Compound & Space group & Method & Resistivity × MFP, worst axis [×10⁻¹⁶ Ω m²] \\
\hline
Hf2Ga2Al3 & C2/m & r2SCAN & 23.1 \\
AgZnGa5 & C2/c & r2SCAN & 13.7 \\